| formula | symmetry | functional | surface energy per unit area [J m⁻²] |
|---|---|---|---|
| Ca2La2MgTi3O12 (-112) surface | No. 1 | r2SCAN meta-GGA | 1.30 |